At the EAM (force field) level, the (112̄0) facet of AgCu₂ [P3̄m1] (5.4 Å thick film) shows a γ_surf of 1.20 J m⁻².
At the BEEF-vdW level, the (101) facet of Ti₃Co₅Al₂ [P4/mmm] (11.4 Å thick film) (remark: doubtful: it includes the strain energy of another functional's geometry) shows a γ_surf of 2.66 J m⁻².